Simulation summary

[Tersoff (force field)] SiGe7 (#215), (111) biaxial strain, ε = -0.8%: volume per atom = 22 Å³ per atom
[PBE] Ba3Mn4Pt4 (#63): magnetization M = 0.0 μ_B/atom